Computed values

the reaction PtI* → Pt* + I* on Si-terminated PtSi(011) (axes b < a < c) / r²SCAN+rVV10//rev-vdW-DF2 (remark: this method puts whole depositions too far uphill) / reaction energy (each species adsorbed separately): 0.14 eV
perovskite phase of LaAlO3, film orientation: (111), biaxial strain: +2%, SG: R-3c, axes: pseudocubic a ≤ b ≤ c, T: 0 K, single domain, constant strain / LDA (remark: not checked against measurements) / mean static permittivity: 26.9 / static permittivity normal to the film: 27.8 / static permittivity along a: 26.9 / static permittivity along b: 26.9 / static permittivity along c: 26.9
a-InGaZnO (In:Ga:Zn = 4:2:3), Zn atom (bonded to 5 O at 2.01 to 2.33 Å), non-defective cell, melt-quench realization 3 / r²SCAN (remark: such values missed their lab check; a learned potential made the glass) / quadrupole coupling C_Q of ⁶⁷Zn: 35.7 MHz / field-gradient asymmetry η: 0.15
the gas-phase reaction Ti(CH3CH(CH3)O)4 → Ti(CH3CH(CH2)O)(CH3CH(CH3)O)2 + CH3CH(CH3)OH / transition-state theory on ωB97M(2)//PBE0-D3(BJ) with Lindemann falloff (remark: the same calculation in ωB97M-V missed its lab check on main-group rates; the saddle lies below the separated products) / log10 of the rate constant in s⁻¹ (300 °C, in 100 Pa of N2): -6.2
alpha-quartz silica, Pt replacing Si (Pt_Si), lowest-energy configuration for each charge state / HSEsol (remark: a doubtful state; not checked against measurements) / transition level above valence band (0/-1): 3.32 eV
the reaction CF3C(O)CO* → CF3CO* + CO* on Rh(211) / rev-vdW-DF2 / C-C distance in the transition state (breaking bond): 1.89 Å / magnitude of the transition state's imaginary frequency (rigid slab): 402 cm-1 / net Bader charge on the adsorbate in the transition state: -0.98 e / zero-point correction to the forward barrier: -0.06 eV
a-InGaZnO (In:Ga:Zn = 4:1:1), O atom (bonded to 3 In and 1 Zn at 2.06 to 2.33 Å), non-defective cell, melt-quench realization 2 / r²SCAN (remark: such values missed their lab check; a learned potential made the glass) / quadrupole coupling C_Q of ¹⁷O: 2.46 MHz / field-gradient asymmetry η: 0.24
CCC* → C2* + C* on Si-terminated TaSi2(10-12) / rev-vdW-DF2 (remark: this method missed its lab check; the surface itself rearranges) / activation barrier from the adsorbed reactant: 1.90 eV
Ru(0001), with a full layer of H in fcc hollows, C atom (bonded to 2 H, N and C) of intact adsorbed BuNH2, coverage 0.99 per nm² / RPBE ΔSCF on r²SCAN+rVV10 geometries (remark: not checked against measurements; the hole is probably overscreened in this small cell) / core-level C 1s binding-energy shift (relative to C bonded to 2 H, N and C in gaseous BuNH2, after adding the adsorbate-free surface's work function): -0.49 eV
initially bare Pd(110), after adsorbing 9.3 Cl per nm², 0.86 nm² cell / r²SCAN+rVV10 (remark: a rebuilt layer, which a real surface needn't reach; its electronic state is in doubt; r2SCAN+rVV10's magnetism here may be an artefact; this method missed its lab check on level shifts) / work function: 6.15 eV / change in work function from the unmodified surface: 1.40 eV
gaseous GeH3(iBu), name: isobutylgermane / ωB97M-V//ωB97X-D3(BJ) / change in the cation's energy on relaxing from the neutral's geometry: -0.96 eV
amorphous In-Zn oxide (In:Zn = 1:2), In atom (bonded to 5 O; 3.11 Å from the defect) at an O vacancy (charge 0; the missing O was bonded to 3 In and 1 Zn; nearest metals In at 1.2 Å, Zn at 2.1 Å, In at 2.3 Å, In at 3.1 Å and In at 3.2 Å) / r²SCAN (remark: such values missed their lab check, which had only other elements; a learned potential made the glass; the structure isn't a minimum in HSE06) / quadrupole coupling C_Q of ¹¹⁵In: 186 MHz / field-gradient asymmetry η: 0.56
gaseous ReF5, name: rhenium pentafluoride / r²SCAN-D4//ωB97X-D3(BJ) (remark: not checked against measurements) / vertical ionization energy: 10.17 eV / adiabatic ionization energy: 9.87 eV / vertical electron affinity: 1.77 eV / adiabatic electron affinity: 3.01 eV / anion vertical detachment energy: 3.63 eV
the gas-phase dissociative electron attachment e⁻ + tBu-amd → CH3CNC(CH3)3 + NtBu⁻, parent molecule: the neutral radical of the N,N'-di-tert-butylacetamidinato ligand / B2GP-PLYP-D3(BJ)//ωB97X-D3(BJ) (remark: not checked against measurements) / thermochemical threshold energy at 0 K: 2.72 eV
BBr2 + CH3Br abstraction channel of the gas-phase BBr3 + CH3 reaction / ωB97X-D3(BJ) / B-Br distance (reacting bond in the first reactant): 1.89 Å / B-Br Mayer bond order (reacting bond in the first reactant): 1.38 / Hirshfeld charge on the B in the first reactant: 0.09 e
bond-breaking step BCl2* → BCl* + Cl* on boron-precovered molybdenum (110), 23.2 B nm⁻², lateral cell area: 1.12 nm² / RPBE//rev-vdW-DF2 (remark: not checked against measurements) / reaction energy (each species adsorbed separately): -0.85 eV
MoI* + H* → Mo* + HI* on an Si-terminated tetragonal-phase MoSi2(112) slab / harmonic transition-state theory on RPBE//rev-vdW-DF2 / log10 of the forward rate constant in s⁻¹ (200 °C, per site at unit coverages): -14.1 / log10 of the forward rate constant in s⁻¹ (300 °C, per site at unit coverages): -9.4 / log10 of the forward rate constant in s⁻¹ (400 °C, per site at unit coverages): -6.1 / log10 of the backward rate constant in s⁻¹ (300 °C, per site at unit coverages): 11.7
Pd adatom on freestanding pristine 1H-MoS2 monolayer, biaxially stretched by 6% / HSE06+rVV10 on r²SCAN+rVV10 geometries (remark: the same calculation in r2SCAN+rVV10 missed its lab check) / binding energy (at its deepest site, against the free atom, positive if bound): 2.49 eV / energy relative to the free atom (at the transition state for passing through): -0.53 eV
unsupported (100) nanosheet comprising 6 cationic layers of orthorhombic Pca21-Hf0.5Zr0.5O2, P ∥ c, alternating Hf/Zr planes, 3 H2O(ads)/26 Å² on each face / one-shot HSE06 on r²SCAN+rVV10 orbitals and geometries (remark: not checked against measurements) / energy relative to the bulk monoclinic (P21/c) phase and free H2O at 0 K: -15.3 meV per cation / energy of the crystal that it was cut from relative to the bulk monoclinic (P21/c) phase: 66.1 meV per cation
bare TiN(100), benzenethiol adsorbed, 1.16 nm² cell / r²SCAN+rVV10 / change in the cell's dipole moment on adsorption (positive if its positive end points outward): 0.16 e Å / change in work function on adsorption: -0.26 eV / zero-point correction to the adsorption energy: 0.02 eV / harmonic entropy of adsorption (250 °C, 1 bar): -178 J/(mol K)
first transition state in the aqueous cleavage of the Si-O bond of Si(CH3)3-OSi(OH)3 (a cluster model of a silylated oxide or low-k film) by OH⁻ with N(CH3)4⁺, 3 further explicit waters, etchant at 1 mol/L, its parts already together, associative path; at this point: Si-O forms / ωB97M-V/SMD//B3LYP-D4 / Si-O Wiberg bond order (bond to the leaving group): 0.58 / intrinsic atomic orbital charge on the central Si: 1.53 e / intrinsic atomic orbital charge on the leaving O: -1.02 e / Si-O Wiberg bond order (forming bond): 0.16
reaction Ru(cyclo[CCHCHCHCHCH])(chd)* → Ru(chd)* + cyclo[CCHCHCHCHCH]* on Al-terminated RuAl(100), chd: 1,3-cyclohexadiene / r²SCAN+rVV10//rev-vdW-DF2 (remark: the same calculation in rev-vdW-DF2 missed its lab check; the saddle has no imaginary mode on a rigid slab) / activation barrier from the adsorbed reactant: 1.04 eV
β-silicon nitride [P6_3/m, hexagonal], H–Si complex (H_i–Si_N), charge 0, on the N site with 3 Si at 1.73 to 1.74 Å, atom: Si with 1 H at 1.48 Å and 3 Si at 2.12 to 2.14 Å, part of the defect / PBEsol ΔSCF on r²SCAN geometries (remark: such values missed their lab check; the frozen core may make Si's shifts 10 to 20% too large) / core-level Si 2p binding-energy shift (relative to the perfect crystal): -3.64 eV
gas-phase reaction Hf(NMe2)2(OiPr)2 → Hf(NMe2)2(OiPr) + OiPr / a collision-limit estimate on ωB97M(2)//PBE0-D3(BJ) (remark: not checked against measurements) / log10 of an upper bound on the high-pressure rate constant in s⁻¹ (200 °C): -36.9 / log10 of an upper bound on the high-pressure rate constant in s⁻¹ (300 °C): -27.1 / log10 of an upper bound on the high-pressure rate constant in s⁻¹ (400 °C): -20.1